Computed values

Q: What does DFT (PBEsol) give for MgCd3S2Se2 in R3m?
A: The cell volume per atom is 25.9 Å^3/atom.

Task: estimate the DFT-LDA result for B2GaP3 in #156 ((0001) plane strained biaxially by +1.6%).
Answer: cell volume per atom 14.4 Å^3/atom

Task: estimate the MACE-MPA-0+D3(BJ) (machine-learned potential) result for GaO3Sc in #54.
Answer: cell volume per atom 11.7 Å^3/atom

Q: What does HSE06 hybrid DFT give for ordered Cd0.25Zn0.75Se in #115 ((110) plane strained biaxially by +0.75%)?
A: The cell volume per atom is 24.7 Å^3/atom.

Task: estimate the r2SCAN meta-GGA result for CuGa2Pd in #225.
Answer: cell volume per atom 14.0 Å^3/atom

Task: estimate the SevenNet-l3i5 (machine-learned potential) result for AgAlIrZr in #216.
Answer: cell volume per atom 16.8 Å^3/atom

Task: estimate the HSE06 hybrid DFT result for Cu2MnS4Sb in #121.
Answer: cell volume per atom 21.3 Å^3/atom

Task: estimate the SevenNet-0 (machine-learned potential) result for NiGaO3 in P63/mmc (-0.5% biaxial strain in the (11-20) plane).
Answer: cell volume per atom 10.4 Å^3/atom